Computed values

Within r2SCAN, GaRe3N6 (space group P6322) (remark: with spin-orbit coupling) is found to have a formation energy ΔEcp relative to the most competing phases of 35 meV atom⁻¹.

Li2VF6 (space group P-1) was studied in r2SCAN+rVV10, where its B0 equals 49 GPa.

Within G0W0 with the Bethe-Salpeter equation (from r2SCAN), S6O17 (space group P1) is found to have a calculated G0W0+BSE optical gap of 4.32 eV, a lowest G₀W₀-BSE excitation energy at Q = 0 of 4.32 eV and a calculated exciton binding energy Eb accounted for in the optical band gap of 2.12 eV.

Within r2SCAN+rVV10, a neutral S vacancy in BaAc2S4 (space group I-42d) (S-rich) is found to have a formation enthalpy of 4.9 eV.

Within r2SCAN, MgCuAs (space group P4/nmm) is found to have a D_calc of 5.50 g/cc, a formation energy ΔEcp relative to the most competing phases of 22 meV atom⁻¹ and a cohesive energy per atom of 3.25 eV per atom.

Li2Mg3Ni2AlO8 (space group P-1) was studied in r2SCAN+U, where its B0 equals 164 GPa.

Within r2SCAN, MnFeIr2 (space group Cmcm) is found to have a maximum local moment m_max of 3.49 Bohr magnetons, a μ0M of 0.07 T, a magnitude of the spin polarisation of the Fermi-level density of states of 31 % and an energy of the lowest non-ferromagnetic order relative to the ferromagnetic state of -47 meV per magnetic atom.

Within HSE06, orthorhombic SiSe2 is found to have a calculated smallest direct band-gap energy Eg,dir of 2.86 eV.